According to r2SCAN+rVV10, Cr (110)/Ti-terminated Ti$_2$AlC (0001) has a work of separation of 4.32 J/m², a work of adhesion (at most twice the metal's surface energy) of 4.32 J/m² and a spacing of 2.42 Å.

According to r2SCAN+rVV10 with HSE06 band edges, a ZnTe (111)A (F$\bar{4}$3m)/Se (10$\bar{1}$0) (P3$_1$21) heterostructure, fit 2 has a valence offset (film less substrate) of 0.911 eV and a conduction offset (film less substrate) of 1.37 eV.

According to r2SCAN+rVV10 with HSE06 band edges, a Li$_2$S (110) (Fm$\bar{3}$m)/LaCuO$_2$ (01$\bar{1}$2) (R$\bar{3}$m) heterostructure has a valence offset (film less substrate) of -0.532 eV and a conduction offset (film less substrate) of -0.0238 eV.

At the r2SCAN+rVV10 level, MoC (11$\bar{2}$0) (P$\bar{6}$m2) on top of AlN (11$\bar{2}$0) (P6$_3$mc) shows a shortest distance across of 1.61 Å and an interface dipole of 1.06 eV.

At the r2SCAN+rVV10 level, Ir(001) on HfO2(100) (polar orthorhombic hafnia structure) shows a spacing of 1.53 Å.

At the r2SCAN+rVV10 level, SnSe$_2$ (0001) (P$\bar{3}$m1) on top of Bi$_2$Te$_3$ (0001) (R$\bar{3}$m) shows a work of separation of 0.231 J/m², a shortest distance across of 3.62 Å and an interface dipole of 0.197 eV.

According to r2SCAN+rVV10 with HSE06 band edges, R-3m CdCl2(0001) on Fm-3m PbTe(100) has a valence offset (film less substrate) of -4.15 eV and a conduction offset (film less substrate) of 0.326 eV.

According to DFT (r2SCAN), the interface between Hf$_3$Si$_2$ and Cd$_2$SeTe (001) has an interface energy of -0.0584 J/m².

At the r2SCAN+rVV10 level, ZrNi$_3$ (0001) (P6$_3$/mmc) on top of ThO$_2$ (111) (Fm$\bar{3}$m) (remark: this method failed a lab check: work of separation) shows a work of separation of 1.36 J/m².

According to r2SCAN+rVV10, Al (100) (Fm$\bar{3}$m) on top of SrHfO$_3$ (001) (Pnma), fit 4 (remark: this method failed a lab check: work of separation) has a work of separation of 1.34 J/m².

According to r2SCAN+rVV10, Fm-3m LiCl(100) on I-42m NiSi3P4(100), fit 2 has a shortest distance across of 2.73 Å and an interface dipole of 0.0565 eV.

According to r2SCAN+rVV10, In (101) (I4/mmm) on top of AgInS$_2$ (101) (I$\bar{4}$2d) has a shortest distance across of 2.64 Å and an interface dipole of -1.16 eV.

According to HSE06 + spin-orbit coupling, the Al$_{0.625}$Ga$_{0.375}$N/In$_{0.0625}$Ga$_{0.9375}$N interface on a (0001) Al$_{0.625}$Ga$_{0.375}$N substrate (remark: this method failed a lab check: barrier for holes) has a hole barrier from the first layer into the second of -0.640 eV.

According to r2SCAN+rVV10 with HSE06 band edges, the Co$_2$Al$_9$ (001) (P2$_1$/c)/SnF$_4$ (001) (I4/mmm) interface (remark: this method failed a lab check: a barrier's change between two metals on one substrate) has an electron barrier of -0.118 eV and a hole barrier of 5.66 eV.

At the r2SCAN+rVV10 level, MnGa (001) (P4/mmm) on top of BiOCl (001) (P4/nmm) (remark: this method failed a lab check: work of separation) shows a work of separation of 0.511 J/m².

At the r2SCAN+rVV10 level, WN (10$\bar{1}$0) (P$\bar{6}$m2) on top of HfB$_2$ (10$\bar{1}$1) (P6/mmm) shows a work of separation of 2.71 J/m², a shortest distance across of 1.59 Å and a contact potential of 0.825 eV.